yttrium and vanadium co-doped HfO2, monoclinic P21/c polymorph, 3.12% and 3.12% of cation sites respectively, 0 GPa, Hf30YVO64 quasirandom supercell, single configuration / r2SCAN+rVV10 / average QTAIM atomic charge of Y 2.23 e / average QTAIM atomic charge of Hf 2.72 e / average QTAIM atomic charge of V 2.34 e / average QTAIM atomic charge of O -1.35 e
(Y, W)-codoped t-Hf0.5Zr0.5O2 (P42/nmc) with dopants on 6.25% and 3.12% of cation sites, respectively, 0 GPa, Zr15Hf14Y2WO64 quasirandom supercell, single configuration / r2SCAN+rVV10 / average QTAIM atomic charge of Y 2.26 e / average QTAIM atomic charge of Hf 2.74 e / average QTAIM atomic charge of Zr 2.70 e / average QTAIM atomic charge of W 3.09 e / average QTAIM atomic charge of O -1.35 e